Th2Se3 (101) (space group Pnma) by RPBE → adsorption energy of O by RPBE -2.751 eV
Fe9Co7 (110) (space group Pm-3m) by RPBE → adsorption energy of O by RPBE -0.585 eV